Simulation summary

compound, symmetry, case, theory, remark, result, measured
AgGaSeTe, I212121, on the lattice of AgInSeTe, r²SCAN, -, calculated minimum direct energy gap 0.501 eV, -
Cs2LiAlCl6, Fm-3m, on the lattice of Cs2LiScCl6, G0W0+BSE, -, RI at 589 nm (incl. excitons) 1.748, -
TaNbW₂C₂, "P3m1, trigonal", -, LDA+SOC, -, calculated E_gap 0.00 eV, -
CsNaHgS2, I-4m2, -, r²SCAN, -, calculated E_gap 1.28 eV, -
Ca₂AlNO₂, "Cmc2₁, orthorhombic", -, r2SCAN+D3(BJ), -, enthalpy of formation -2.54 eV atom⁻¹, -
C, Fd-3m, +1.12% shear strain between [001] and [110], LDA, without LO-TO splitting, highest Γ-point phonon frequency 1338 cm-1, "unstrained C (diamond, Fd-3m): highest zone-centre phonon 1332 cm⁻¹ (single crystal, Raman)"
Sc₂S₃, "P2₁/m, monoclinic", -, vdW-DF2, -, volume 23.0 Å^3/atom, -
ordered Mg₀.₂₅Zn₁.₇₅Ge, "P-43m, cubic", -, PET-OMAD-S (machine-learned potential), -, volume 17.9 Å^3/atom, -
InAl₃P₃As, "Pmm2, orthorhombic", "+1.5% biaxial strain in the (001) plane, other dimensions held", TM, -, calculated minimum direct energy gap 1.544 eV, -
KRbGa₂F₆, "P1, triclinic", -, PET-MAD-S 1.6 (machine-learned potential), -, enthalpy of formation -2.81 eV atom⁻¹, -
NbVW₂, "F-43m, cubic", -, HSE, -, B_0 260 GPa, -
SrBi₂ZrO₆, "R3, rhombohedral", at 8 GPa, r2SCAN+D3(BJ)-ATM, -, volume 14.3 Å^3/atom, -